First-principles data

We ran transition-state theory on HSE06-D3(BJ)//r²SCAN+rVV10 on the etch step (*Si)(*SiF)2SiF + H2O(g) + H2O(g) → (*Si)(*SiF)2Si(OH) + HF(g) + H2O(g) (H2O replacing F, with a second H2O as the proton's relay) on Si(110):F (1 F per top Si) (in-plane cell area of 1.25 nm²) (remark: r2SCAN+rVV10 missed its lab check on barriers; a higher saddle may lie on the way; the products lie above the transition state) and found that its common logarithm of the rate coefficient in s⁻¹ for crossing the barrier from the adsorbed state at 25 °C is -2.3, its common logarithm of the rate coefficient in s⁻¹ for crossing the barrier from the adsorbed state at 250 °C is 3.7 and its common logarithm of the rate coefficient in s⁻¹ for crossing the barrier from the adsorbed state at 600 °C is 6.9.